Computed values

According to HSE06+BSE, the sodium lithium selenide Na₃LiSe₂ (P4̄m2) has a n(589 nm) with excitonic effects of 2.433.
At the HSE06+BSE level, stishovite (silicon(IV) oxide) (-1% uniaxial strain parallel to [100]) shows a n(589 nm) with excitonic effects of 1.851. Measurements on unstrained SiO2 (crystalline, 6-coordinated Si, P42/mnm) find a refractive index of 1.812 (at 589 nm, mean over crystal directions if anisotropic).
According to G0W0+BSE, calcium indium oxide (CaIn₂O₄) (Cmcm) has a n(589 nm) with excitonic effects of 2.151.
According to HSE06+BSE, the scandium gallium aluminum nitride ScGaAl₂N₄ (Cm) (-1% uniaxial strain parallel to [001]) has a n(589 nm) with excitonic effects of 2.425.
At the HSE06+BSE level, CdB2GeO6 (R-3) shows a n(589 nm) with excitonic effects of 1.948.
According to G0W0+BSE, cubic diamond (carbon) ([001]–[110] shear strain: +1.12%) has a n(589 nm) with excitonic effects of 2.459. When unstrained C (diamond, Fd-3m) is measured, the refractive index is 2.417 (visible light).
At the HSE06+BSE level, Ca₃SeTe₂ (P3̄m1) shows a n(589 nm) with excitonic effects of 2.804.
At the HSE06+BSE level, the strontium calcium cadmium oxide SrCa₂Cd₃O₆ (C2/m) shows a n(589 nm) with excitonic effects of 2.256.